{"compound": "NiPdMn2", "space_group": "I4/mmm", "method": "PBE", "remark": "not the ground state; doubtful: it includes the strain energy of another functional's geometry", "NiMn–PdMn mixing energy (Pm-3m endmembers as reference) [meV atom⁻¹]": 47.34}